First-principles data

Crystal; System; Theory; Remark; Result
CuCl(110); ligand transfer Cl* + Zn(CH3)2 → CH3* + ZnCl(CH3), which hands CH3 to a top Cu atom (originally bonded to 3 Cl), surface unit cell of 1.60 nm²; rev-vdW-DF2//r2SCAN+rVV10; "not checked against measurements; the whole slab distorted, so it may not be the real surface"; "adsorption energy before reaction (negative if bound) -0.47 eV; reaction energy (from the separated reactants to the adsorbed products, before desorption) -0.32 eV; reaction energy (from the separated reactants to the separated products, in the surface's lowest form found) 0.09 eV"
(111) surface of germanium with one H atop every top-layer Ge atom; etch step (*Ge)SiCl3 + Cl(g) → *Ge• + SiCl4(g) (Cl• breaking the last Si-Ge back bond, from the Si side), surface unit cell of 1.25 nm²; RPBE//r2SCAN+rVV10; "not checked against measurements; the gas has taken charge in one state, which semilocal DFT tends to put too low; without the halogen atom's spin-orbit coupling"; adsorption energy before reaction (negative if bound) -0.37 eV